Computed values

According to HSE06@PBE, Mg2CdZnO4(110) (space group #99) (t_film = 4.4 Å) has an electron affinity of 3.55 eV.